Calculated properties

formula; symmetry; system; functional; remark; result
ordered PtGe0.5Sn0.5; Pmmn; neutral Pt-on-Sn antisite, 32-atom host supercell; GGA-PBEsol; -; DOS near EF (about ±0.4 eV) 0.411 states/eV per atom
Mg6CrMnO8; P4/mmm; neutral O vacancy (next to 4 Mg and 2 Mn), 32-atom host supercell; r2SCAN meta-GGA; -; "DOS near EF (about ±0.4 eV) 0.120 states/eV per atom; spin polarization near the Fermi level -25.40 %; net spin magnetization integrated over the cell 17.27 μ_B; maximum local spin moment 4.179 μ_B"
Mg2GaPN4; Pmn2_1; -; GGA-PBEsol; -; cell volume per atom 11.0 Å^3/atom
Pb2Si5Ge3O18; Pm; -; MACE-MPA-0 (machine-learned potential); doubtful: the cell and its end members may not have kept one structure; energy of mixing ΔE_mix (reference states: PbSi4O9 and PbGe4O9, both in space group P-6c2) 20.08 meV per atom
SrZnBiSb; C2/m; neutral Sb-on-Bi antisite, 32-atom cell, from the pure elements; SOGGA; doubtful: it includes the strain energy of another functional's geometry; defect formation enthalpy ΔHf -0.05 eV
Ba4Au2O; I4/mmm; -; MACE-MPA-0 (machine-learned potential); -; "C44 11.02 GPa; isotropic Poisson ratio (VRH) 0.301; longitudinal sound speed in the polycrystalline material 2.710 km/s; polycrystalline shear wave velocity 1.446 km/s; Debye temperature from elastic constants 147.2 K"
LiAg3Lu4Te8; P-3m1; -; HSE06 hybrid DFT; doubtful: the cell may not be fully relaxed; cell volume per atom 27.7 Å^3/atom
Y3Rh; Pnma; (100) surface, 10.6 Å film; r2SCAN meta-GGA; -; E_surf 1.27 J m⁻²
Pu2Rh2In; P4/mbm; (100) surface, 11.1 Å film; DFT-LDA; -; "DOS near EF (about ±0.2 eV) 3.151 states/eV per atom; spin polarization near the Fermi level 79.05 %; maximum local spin moment 4.815 μ_B"
ZnCd2HgTe4; P-42m; -; Stillinger-Weber (force field); -; bulk modulus B 45 GPa
SrScAgSSe2; Cmcm; neutral Se-on-Ag antisite, 36-atom host supercell; WC; -; "net spin magnetization integrated over the cell 0.906 μ_B; maximum local spin moment 0.211 μ_B"
LaPdSn2(1 0 0) surface; Cmcm; slab thickness = 9.0 Å; MACE-MPA-0 (machine-learned potential); -; E_surf 0.84 J m⁻²